r2SCAN gives HgCrF6 (No. 148) (remark: without LO-TO splitting) a highest zone-center phonon of 614 cm-1.
r2SCAN gives HfTe (No. 109) (sheared by +4.5% between the [110] and [001] axes) an energy relative to the unstrained cell of 7.204 meV/atom and a shear stress of 2.311 GPa.
r2SCAN gives MgSn2ZnTe4 (C2/m) a mean distance from the Mg site to its 6 nearest neighbours of 2.991 Å.
HSE06+D3(BJ) gives Al3GaTe2SeS (No. 8) a hole mass (harmonic mean over directions) of 0.459 m_e, a shear modulus (Hill average) of 19.29 GPa, a Young's modulus (Hill average) of 48.21 GPa, a highest zone-centre vibration of the computed cell of 471.5 cm⁻¹ and a Poisson's ratio (Hill average) of 0.250.
LDA gives MoCu2Al (No. 194) a density of states within about 0.2 eV of the Fermi level of 1.147 states/eV per atom, a spin polarisation near the Fermi level of 2.35 % and a largest spin moment on one atom of 0.072 μB.
MACE-MPA-0 (machine-learned potential) gives CoPt4Ni (No. 123) (uniaxial [100] strain of +2.25%, laterally clamped) (remark: without LO-TO splitting) a highest zone-center phonon of 217 cm-1.
r2SCAN predicts that In4GaP3Sb2 (R3m) (remark: without LO-TO splitting) has a highest zone-center phonon of 321 cm-1.
PBEsol gives HfRh2Zn (No. 225) a density of states within about 0.2 eV of the Fermi level of 0.204 states/eV per atom and a mean Fermi velocity of 4.713 10⁵ m/s.
vdW-DF gives LaAuSn (No. 186) (remark: doubtful: the average over energy may be far from the value at the Fermi level itself, and can even change the other way) a density of states within about 0.2 eV of the Fermi level of 0.269 states/eV per atom.
BEEF-vdW predicts that BiSAt (No. 11) (uniaxial strain ∥ [100]: +3%) has an energy relative to the unstrained cell of 0.524 meV/atom and a uniaxial stress, positive in tension of 0.140 GPa.
HSE06+BSE predicts that LaTiBiO6 (No. 149) (remark: doubtful) has a binding energy of the lowest direct exciton of 0.548 eV and a refractive index at 589 nm with excitons of 2.354.
BEEF-vdW gives TiAl7 (P2/m) a computed band gap of 0.0 eV.
HSE06 predicts that Cs2Pd2PtSe4 (No. 69) has a computed smallest direct gap of 2.105 eV.
PET-MAD-S 1.6 (machine-learned potential) predicts that HgSn2ZnTe4 (No. 12) has a volume of 29 Å³/atom.
r2SCAN predicts that VMoN2 (P-3m1) has a resistivity times mean free path, ρλ (in the basal plane) of 6.476 10⁻¹⁶ Ω m² and a resistivity times mean free path, ρλ (along c) of 8.943 10⁻¹⁶ Ω m².
HSE06 gives TiNbAl (No. 194) (sheared by +1.2% between the [11-20] and [1-100] axes) (remark: without LO-TO splitting) a highest zone-center phonon of 367 cm-1.